Calculated properties

A free-standing (100) slab, 0.72 nm thick, of nickel monoaluminide (NiAl) (Pm-3m) (5-atomic-layer slab, Al termination on both surfaces, ordered H overlayer adsorbed on the upper one at a coverage of 6.1 atoms/nm², 300 K, current ∥ [011]) was studied in PBEsol on rescaled r2SCAN geometries (remark: not checked against measurements; for the clean film: a slightly lower magnetic state may exist), where its ballistic conductance normalized to the clean-film value in the same crystallographic direction equals 0.666.